With MACE-MPA-0 (machine-learned potential), we obtain for the hafnium zirconium nitride HfZr2N3 [P2/m] a heat of formation of -1.77 eV per atom.
With PET-OMat-S (machine-learned potential), we obtain for the zinc mercury sulfide Zn5HgS6 [P3m1] a heat of formation of -0.68 eV per atom.
Calculations on the lead zirconium niobium oxide Pb3ZrNb2O9 [P4mm] with PBEsol yield a heat of formation of -2.19 eV per atom.
With SCAN, we obtain for the rhenium aluminum boride Re2AlB2 [Cmmm] (remark: doubtful: it includes the strain energy of another functional's geometry) a heat of formation of -0.23 eV per atom.
Calculations on ordered ScIn0.5Al0.5O3 [R3] with PBEsol yield a heat of formation of -2.97 eV per atom.
With revPBE, we obtain for MgSiNi3 [Pm-3m] a heat of formation of 0.05 eV per atom.
Calculations on Hf3ZrO8 [P-42m] with PBE yield a heat of formation of -3.53 eV per atom.
Calculations on Sb2AlAs3 [I-4m2] with PET-OMAD-S (machine-learned potential) yield a heat of formation of 0.16 eV per atom.